Calculated properties

DFT-r2SCAN run on PdSe2 (C2/c), (110) surface, ending in half a plane of Pd over Se, from the bulk band edges finished: EA = 5.05 eV; vs experimental value: PdSe2 (Pbca): electron affinity = 4.35 eV (nanostructure, 10.5 nm thick nanosheet)
DFT-r2SCAN run on Ag₂InBS₄ (I4̄), (101) face, S-terminated, with B, S and In beneath, from the bulk band edges finished: EA = 4.52 eV
DFT-r2SCAN run on Sr2Zr7O16 (R-3), (01-12) surface, ending in O over O, O, Zr and Sr, from the bulk band edges finished: EA = 2.58 eV
DFT-r2SCAN run on half-Heusler ZrCoBi, (111) face, Bi-terminated, with Co beneath, from the bulk band edges finished: EA = 3.70 eV
DFT-r2SCAN run on BaCuF₄ (Cmc2₁), (110) face, F-terminated, with Ba beneath, from the bulk band edges finished: EA = 3.61 eV
DFT-HSE06 run on spinel MnSc₂Se₄, (100) face, terminated by half a plane of Mn, with Sc₂Se₄ beneath, from the bulk band edges finished: EA = 4.16 eV
r2SCAN+rVV10 run on C₂₈H₂₈Br₂Cd₂N₄O₁₀ (P1̄), (101) face, O-terminated, with H beneath, from the bulk band edges finished: EA = 3.16 eV
r2SCAN+rVV10 run on Cd₃ZnTe₄ (I4̄2m), (110) face, Te-terminated, with 2 Cd beneath, from the bulk band edges finished: EA = 4.17 eV